Formula & Case & Method & Remark & Defect formation energy, q = -1 [eV] \\
\hline
interstitial Cl in amorphous In-Ga-Zn-O with an In:Ga:Zn atomic ratio of 3:1:1 & at a site where it rests at charge -1 as a chloride ion, with Cl bonded to In at 2.60 Å, In at 2.76 Å, In at 2.80 Å, In at 2.91 Å, Fermi level at the conduction band minimum, against ½Cl2 & HSE06 & a learned potential made the glass; not checked against measurements; one site in one model & -0.41 \\